Computed values

r2SCAN+rVV10 run on trigonal HfS2 (0001)/rhombohedral In6WO12 (0001) interface finished: work of separation = 0.368 J/m², shortest distance across = 2.98 Å, interface dipole = -0.473 eV
r2SCAN+rVV10 run on Ca-terminated CaZrO3 (010) (orthorhombic perovskite type) covered by V (110) (remark: this method failed a lab check: a work of adhesion's change between two substrates) finished: work of separation = 1.64 J/m², work of adhesion (at most twice the metal's surface energy) = 1.64 J/m², contact angle = 116 degrees
r2SCAN+rVV10 run on I4/mmm RbAgO(110) on P63mc CdSe(10-10) finished: work of separation = 0.403 J/m², shortest distance across = 2.23 Å, interface dipole = -1.80 eV
r2SCAN+rVV10 run on tetragonal Mo5Ge3 (100)/rhombohedral AlF3 (01-12) interface (remark: this method failed a lab check: work of separation) finished: work of separation = 0.416 J/m²
r2SCAN+rVV10 run on tetragonal ZnF2 (110)/cubic Ge (110) interface, fit 2 finished: work of separation = 1.09 J/m², shortest distance across = 1.92 Å, interface dipole = 0.794 eV
r2SCAN+rVV10 run on fluorite CaF2 (111)/monoclinic TiS3 (001) interface, fit 2 finished: work of separation = 0.310 J/m², shortest distance across = 3.09 Å, interface dipole = 0.126 eV
r2SCAN+rVV10 run on cubic NbC (100)/cubic KCl (100) interface (remark: this method failed a lab check: work of separation) finished: work of separation = 0.418 J/m²
r2SCAN+rVV10 run on R-3m Sb2Te3(0001) on Pna21 ZnSiN2(010) finished: work of separation = 0.451 J/m², shortest distance across = 2.80 Å, interface dipole = -0.769 eV
r2SCAN+rVV10 run on olivine-type Ca2GeO4 (101)/orthorhombic SrZnO2 (101) interface finished: work of separation = 1.61 J/m², shortest distance across = 2.02 Å, interface dipole = -1.05 eV
r2SCAN+rVV10 run on hexagonal MoSe2 (0001)/cubic AlP (110) interface finished: work of separation = 0.256 J/m², shortest distance across = 3.35 Å, interface dipole = -0.0368 eV
r2SCAN+rVV10 run on orthorhombic SiS2 (110)/cubic Ge (100) interface, fit 2 finished: work of separation = 0.279 J/m², shortest distance across = 2.78 Å, interface dipole = -0.528 eV
r2SCAN+rVV10 run on N-terminated Ta2N (−12−11) (ε-Fe2N type) covered by Nb (110) finished: work of separation = 4.28 J/m², work of adhesion (at most twice the metal's surface energy) = 4.28 J/m², contact angle = 43.3 degrees, spacing = 1.25 Å
r2SCAN+rVV10 run on cubic LaS (100)/cubic SrS (100) interface (remark: this method failed a lab check: work of separation) finished: work of separation = 1.35 J/m²
r2SCAN+rVV10 run on rock-salt LaBi (100)/cubic Li2Te (110) interface (remark: this method failed a lab check: work of separation) finished: work of separation = 0.433 J/m²
r2SCAN+rVV10 run on cubic SrO (100)/orthorhombic antiperovskite Ba3GeO (010) interface, fit 2 finished: work of separation = 0.435 J/m², shortest distance across = 2.48 Å, interface dipole = -0.934 eV
r2SCAN+rVV10 run on hexagonal Ru (10-11)/tetragonal LaCuOSe (101) interface (remark: this method failed a lab check: work of separation) finished: work of separation = 2.10 J/m²
r2SCAN+rVV10 run on hexagonal CdS (10-10)/tetragonal SnO2 (110) interface finished: work of separation = 1.21 J/m², shortest distance across = 2.17 Å, interface dipole = -0.985 eV
r2SCAN+rVV10 run on P63/mcm Sc5Si3(0001) on P-3m1 PtSe2(0001) finished: work of separation = 2.58 J/m², shortest distance across = 2.36 Å, contact potential = -2.44 eV
r2SCAN+rVV10 run on bcc W (100)/bcc Mo (100) interface, fit 4 finished: work of separation = 8.63 J/m², shortest distance across = 2.73 Å, contact potential = 0.336 eV
r2SCAN+rVV10 run on MAX-phase Ti2GaN (0001)/hexagonal AlN (0001)A interface, fit 2 (remark: this method failed a lab check: work of separation) finished: work of separation = 4.69 J/m²
r2SCAN+rVV10 run on cubic KMgF3 (110)/tetragonal BaTiO3 (110) interface, fit 2 finished: work of separation = 2.23 J/m², shortest distance across = 2.03 Å, interface dipole = 0.250 eV
r2SCAN+rVV10 run on Sn-terminated Ti2SnC (0001) (211 MAX type) covered by V (110) finished: work of separation = 3.38 J/m², work of adhesion (at most twice the metal's surface energy) = 3.38 J/m², contact angle = 81.0 degrees, spacing = 2.37 Å
r2SCAN+rVV10 run on I41/amd TiO2(101) on P2/c GdTaO4(001), fit 3 finished: work of separation = 1.28 J/m², shortest distance across = 2.02 Å, interface dipole = 0.210 eV
r2SCAN+rVV10 run on orthorhombic TiSi (110)/antifluorite K2S (110) interface (remark: this method failed a lab check: work of separation) finished: work of separation = 1.24 J/m²
r2SCAN+rVV10 run on bcc W (110)/cubic HfO2 (111) interface (remark: this method failed a lab check: work of separation) finished: work of separation = 1.60 J/m²
r2SCAN+rVV10 run on trigonal MgBr2 (0001)/cubic Rb2Se (111) interface finished: work of separation = 0.142 J/m², shortest distance across = 3.45 Å, interface dipole = 0.183 eV
r2SCAN+rVV10 run on cubic VN (100)/cubic HfN (100) interface finished: work of separation = 2.00 J/m², shortest distance across = 2.32 Å, contact potential = 1.60 eV
r2SCAN+rVV10 run on fluorite CaF2 (110)/cubic Cu3TaS4 (110) interface finished: work of separation = 0.575 J/m², shortest distance across = 1.96 Å, interface dipole = -1.07 eV
r2SCAN+rVV10 run on C15 HfMo2 (100)/cubic PtAl (100) interface finished: work of separation = 3.64 J/m², shortest distance across = 2.58 Å, contact potential = -0.913 eV
r2SCAN+rVV10 run on P63mc MoN(11-20) on Fm-3m VH2(111) finished: work of separation = 2.53 J/m², shortest distance across = 1.89 Å, contact potential = -0.470 eV
r2SCAN+rVV10 run on Fm-3m NaBr(100) on Ia-3 Y2O3(110) finished: work of separation = 0.580 J/m², shortest distance across = 2.25 Å, interface dipole = 0.713 eV
r2SCAN+rVV10 run on cubic SrF2 (110)/cubic BaZrO3 (110) interface finished: work of separation = 0.988 J/m², shortest distance across = 2.26 Å, interface dipole = -3.20 eV